scheelite-type barium molybdate by r2SCAN+U → volumetric swelling on lithium uptake 2.6 %, mean lithium intercalation potential 1.27 V, decomposition energy after filling with lithium (negative if stable) 83 meV/atom, inserted Li per f.u. 1, average binding energy of interstitial Li 1.27 eV
Hf3Ni7(10-1) surface [P-1, no. 2], spin-restricted by r²SCAN → work function Φ 4.31 eV
2H-tin disulfide [P-3m1, no. 164] by G0W0 with spin-orbit coupling → computed E_g 2.30 eV [measured: band gap = 2.1 eV (n-type)]
Sc3MgCo2(001) surface [P4/mmm, no. 123] by r²SCAN → energy of adsorption of H2O (r²SCAN meta-GGA) -0.79 eV, energy of adsorption of NH3 (r²SCAN meta-GGA) -0.87 eV, ΔE_ad(H2O) − ΔE_ad(NH3) from DFT with r²SCAN 0.084 eV
MgZn7Se8 [F-43m], neutral Zn vacancy, Zn-rich by r²SCAN → formation energy E_f 3.86 eV
ScCu4Sn(111) surface [F-43m, no. 216] by r²SCAN → surface energy σ 0.92 J m-2
Ag8In7WTe8Se8 [C2] by r2SCAN+rVV10 → site magnetic moment (max.) 0.57 Bohr magnetons, magnetic polarization J 0.00 T, Fermi-level spin polarization magnitude 0.00 %, energy of the lowest non-ferromagnetic order relative to the ferromagnetic state -5 meV per magnetic atom
TaSe7F48 [R-3, no. 148] by HSE06+D3 (remark: the magnetic order is undecided) → site magnetic moment (max.) 0.17 Bohr magnetons, magnetic polarization J 0.01 T